{"formula": "(0001)-oriented wurtzite AlN between shorted (110)-oriented molybdenum electrodes", "case": "6 cation layers, mismatch taken up by straining the bcc Mo, abrupt interfaces, no domain walls", "xc": "HSE06 band edges on the r²SCAN+rVV10 line-up", "remark": "this method missed its lab check; the film is so thin that its interfaces distort its middle", "φ_Bn at the interface where P points from the electrode into the film [eV]": 2.37, "electron Schottky barrier height with polarization pointing toward the interface [eV]": 3.02, "Φ_p (P pointing away from the interface) [eV]": 3.32, "p-type SBH (polarization into the interface) [eV]": 2.68}
{"formula": "gas-phase reaction Mg(EtCp)2 + H2O → Mg(EtCp)(OH) + EtCpH", "xc": "CCSD(T)//PBE0-D3(BJ)", "remark": "not checked against measurements; the saddle lies below the separated products; the barrier from the reactants' complex may be much higher", "one-step activation enthalpy at 298 K relative to the separated reactants [kJ mol⁻¹]": 18.8}
{"formula": "Ni-for-Zr substitution in amorphous Ni₅₀Zr₅₀", "case": "mean value over the sites sampled", "xc": "PBEsol on r²SCAN geometries", "remark": "not checked against measurements; a learned potential made the glass; only 2 sites gave a value", "substitution energy relative to bulk Ni and bulk Zr [eV]": 0.19}
{"formula": "intermediate of the gas-phase ligand exchange Ni(CH2CHCH2)Cp + Al(CH3)3 → Ni(CH2CHCH2)(CH3) + Al(CH3)2Cp", "case": "singlet, with both the reactant and the product bonds", "xc": "PW6B95-D3(BJ)//ωB97X-D3(BJ)", "remark": "not checked against measurements", "enthalpy at 298 K with respect to the infinitely separated reactants [kJ mol⁻¹]": -17.4}
{"formula": "H_O in a-GaZnO (Ga:Zn = 1:2)", "case": "n = 21 electron-trap sites, E_F = E_CBM", "xc": "HSE06", "remark": "a learned potential made the glass; not checked against measurements", "fraction of sites with thermodynamically stable charge state +1 [%]": 100}
{"formula": "clean Ru(0001)", "case": "RuO4 adsorbed on a full inhibitor layer of pyridine (bound by pyridine → pyridine*; 2.5 per nm²), less one molecule per cell,, 1.57 nm² surface unit cell", "xc": "r²SCAN+rVV10", "remark": "not checked against measurements", "molecular adsorption energy, E(surface + molecule) − E(surface) − E(molecule) [eV]": -4.63}
{"formula": "clean Si(001)-2×1", "case": "band of the scissor of AsH2 bonded to Si (one mode per cell) at the reacting site after the step AsH3(g) → AsH2* + H* (at neighbouring atoms of two dimers in one row (bare Si and bare Ge)), 2.4 nm² cell", "xc": "rev-vdW-DF2", "remark": "not checked against measurements; the product may have lower forms", "IR band intensity per simulation cell (electric field along the surface normal) [km/mol]": 0.2}
{"formula": "rock-salt TiC", "sg": "Fm-3m", "xc": "RPBE", "unit-cell edge length a [Å]": 4.359, "observed": "a = 4.33 Å (fcc)"}
{"formula": "wurtzite GaN with 8.33% Gd on the cation sublattice", "case": "(0001) film, +1% biaxial strain, Ga₄₄Gd₄N₄₈ SQS cell, homogeneous polarization switching via the h-BN-like structure", "xc": "r²SCAN+rVV10", "remark": "this method missed its lab check; real films switch at far lower fields", "E_c (intrinsic, max. path slope, forward) [MV/cm]": 38.4, "theoretical intrinsic coercivity from the steepest slope of the polarization-reversal path, backward [MV/cm]": 38.4}
{"formula": "Co(tmeda)(C2H4) adsorbed on Co(0001)", "case": "tmeda: tetramethylethylenediamine", "xc": "r²SCAN+rVV10//rev-vdW-DF2", "remark": "the same calculation in rev-vdW-DF2 missed its lab check; its magnetic state may differ from rev-vdW-DF2's", "E_form using solid Co and CH₄, NH₃ and H₂ gases as references [eV]": 6.72}
{"formula": "Ir3Si", "sg": "I4/mcm", "case": "r2SCAN structure", "xc": "HSE06", "a-axis ρ₀λ figure of merit in the constant-mean-free-path approximation [×10⁻¹⁶ Ω m²]": 17.7, "(ρ₀λ)_c, constant mean free path [×10⁻¹⁶ Ω m²]": 19.4, "resistivity scaling figure of merit ρλ (constant-λ approximation, from orientation-averaged σ) [×10⁻¹⁶ Ω m²]": 18.3}
{"formula": "amorphous InGaZnO_x (In/Ga/Zn molar ratio 3/1/2)", "case": "interstitial H (charge 0; as H on metal; nearest metals Zn at 1.8 Å, In at 2.3 Å, In at 2.8 Å, Zn at 3.0 Å and Ga at 3.1 Å)", "xc": "HSE06 on r²SCAN geometries", "remark": "not checked against measurements; a learned potential made the glass; the structure isn't a minimum in HSE06; this form is never the stable one in HSE06", "rms width of the whole ESR spectrum from In, Ga and H hyperfine coupling [mT]": 25.0, "second-moment width √M_2 of the full In, Ga and H ESR hyperfine envelope omitting the nucleus with the largest share of M_2 [mT]": 16.1, "participation ratio P of the spin distribution (~170-atom cell, whole cell = 1)": 0.025}
{"formula": "Si₂H₆* → 2 SiH₃* on Cl-precovered Mo(110) (8.9 Cl/nm²)", "case": "1.12 nm² surface supercell", "xc": "RPBE//rev-vdW-DF2", "remark": "an adsorbed state may be short-lived; the layer rearranges into a higher form than its reference, and a lower one may exist; only an estimate, as no saddle converged; the reactant is unbound in this method, so this means little", "forward activation barrier from the adsorbed reactant [eV]": 2.51}
{"formula": "amorphous SiO2 with 4.1 OH per nm²", "case": "reaction O-H* + MoOF4 → O-MoOF3* + HF at a full inhibitor layer of acetic acid (bound by AcOH + OH* → C2H3O2* + H2O; 3.4 per nm²), less one molecule per cell,, 1.45 nm² cell, gas at 10 Pa", "xc": "transition-state theory on ωB97M-V//r²SCAN+rVV10", "remark": "not checked against measurements; one patch of a glass that a learned potential made; the slab has a lower form; with estimated vibrations", "log₁₀ of the net reaction rate per surface site (s⁻¹) at 250 °C, side reactions ignored": -2.0, "log₁₀ of the net reaction rate per surface site (s⁻¹) at 400 °C, side reactions ignored": -1.7, "log₁₀ of the net reaction rate per surface site (s⁻¹) at 550 °C, side reactions ignored": -1.5}
{"formula": "bare TiN(100)", "case": "reaction [C6H6N]* + SiH2I2 → I* + [C6H6N]SiH2I* at a full inhibitor layer of aniline (bound by aniline → C6H6N* + ½ H2; 4.5 per nm²), less one molecule per cell,, 1.78 nm² cell, gas at 10 Pa", "xc": "transition-state theory on rev-vdW-DF2//r²SCAN+rVV10", "remark": "not checked against measurements; a product has no bond to the surface, and might desorb; other bonds change too; the product can fall back, so it assumes a further step that takes 1 s; with estimated vibrations", "log₁₀ of the net reaction rate per surface site (s⁻¹) at 250 °C, side reactions ignored": -10.4, "log₁₀ of the net reaction rate per surface site (s⁻¹) at 400 °C, side reactions ignored": -11.0, "log₁₀ of the net reaction rate per surface site (s⁻¹) at 550 °C, side reactions ignored": -11.3}
{"formula": "Cl substituting for Al at the metastable form of the coincidence interface of IrAl(110) with O-terminated α-quartz SiO2(0001)", "case": "Al replaced by a solute atom 0.6 Å from the interface, coverage one solute per 1.27 nm², 10 and 6 surface cells matched, relative rotation 0°, SiO₂ strained 1.4% and -0.6%", "xc": "r²SCAN", "remark": "not checked against measurements; an idealized interface, with no sites tried inside the SiO2; the partner has distorted; the clean interface may be only metastable; the host has moments that may be an artifact; the solute relaxes over 1 Å off that site", "segregation energy relative to a substitutional site in bulk IrAl (negative = favorable segregation) [eV]": -3.38}